Computed values

When the N self-interstitial complexed with a Mn-for-Ga substitution in GaN (charge -1, Cs symmetry, local vibrational mode: the 2nd highest of 3) is calculated with r²SCAN (remark: may lie within the host's longitudinal optical band), the normalised kinetic energy distribution (KED) weight in the mode for a neighbouring N atom 1.43 Å away from the defect's N is 0.37, the KE(defect N)/KE(mode) is 0.36, the fraction of the mode's kinetic energy on a nearby N atom is 0.07 and the angle of the mode eigenvector to the crystallographic c axis at the defect's nitrogen atom is 72 degrees.